DFT results

compound  space group  theory  result
Ga₄SnSb₂Te  Cm  DFT-HSE06  computed band gap 0.00 eV
Ba₂CuAs₂ (barium copper arsenide)  Cmc2₁  DFT-r2SCAN  volume 31.7 Å³/atom